Calculated properties

When Sc3ZrN4 (P2/c) is calculated with r²SCAN, the formation energy is -2.2 eV/atom.
When CrNb9O7 (P4/mmm) is calculated with r²SCAN, the formation energy is -1.8 eV/atom.
When orthorhombic Au3W2P5 (Pmn21) is calculated with r2SCAN+rVV10, the formation energy is -0.1 eV/atom.
When monoclinic WSn2O4 (P21/c) is calculated with r2SCAN+rVV10, the formation energy is -1.6 eV/atom.
When tetragonal MgLi2As2 (P4/mbm) is calculated with r2SCAN+rVV10, the formation energy is -0.6 eV/atom.
We ran r²SCAN on monoclinic Fe3Sc2Si3 (C2/m) and found that its formation energy is -0.5 eV/atom.
We ran r2SCAN+rVV10 on trigonal Ni2SiTe4 (P-3m1) and found that its formation energy is -0.2 eV/atom.
When triclinic SnMnMg2O6 (P-1) is calculated with r2SCAN+U+rVV10, the formation energy is -2.4 eV/atom.
We ran r²SCAN on monoclinic IrSc2SrO6 (P21) and found that its formation energy is -2.7 eV/atom.
When MgGeO3 (C2/m) is calculated with r²SCAN, the formation energy is -2.3 eV/atom. Experiment gives MgGeO3 (phase not stated) a formation enthalpy of -1208.3 kJ/mol (298 K).
We ran r2SCAN+rVV10 on GeTeS (I-42d) and found that its formation energy is -0.2 eV/atom.
When orthorhombic ZrCr2NiO6 (Pca21) is calculated with r2SCAN+U, the formation energy is -2.5 eV/atom.
When orthorhombic Bi4SnCa4 (Cmce) is calculated with r²SCAN, the formation energy is -0.8 eV/atom.
We ran r2SCAN+rVV10 on monoclinic TaHfPd2Se6 (C2/m) and found that its formation energy is -0.9 eV/atom.
We ran r2SCAN+U on V2MoO4 (Imma) and found that its formation energy is -2.2 eV/atom.
We ran r²SCAN on monoclinic Nb18CaO45 (C2/m) and found that its formation energy is -2.9 eV/atom.
When orthorhombic ZnGeSb2 (Pmma) is calculated with r2SCAN+rVV10, the formation energy is 0.0 eV/atom.
When tetragonal IrMn3 (I4/mmm) is calculated with r²SCAN, the formation energy is -0.3 eV/atom.
We ran r²SCAN on orthorhombic CuFe2Zr (Cmcm) and found that its formation energy is 0.0 eV/atom.
When LaCu2Au4 (I4/mmm) is calculated with r²SCAN, the formation energy is -0.4 eV/atom.
When rhombohedral ScF3 (scandium(III) fluoride) (R-3c) is calculated with r2SCAN+U+rVV10, the formation energy is -4.3 eV/atom. As measured, ScF3 (Pm-3m) has a formation enthalpy of -1629.2 kJ/mol, or -4.2214 eV/atom (298 K).
When orthorhombic Zn2S3 (Pmn21) is calculated with r2SCAN+rVV10, the formation energy is -0.8 eV/atom.
We ran r²SCAN on cubic SrRbCsSi4 (P213) and found that its formation energy is -0.2 eV/atom.
When cubic Ga8As7N (F-43m) is calculated with r²SCAN, the formation energy is -0.3 eV/atom.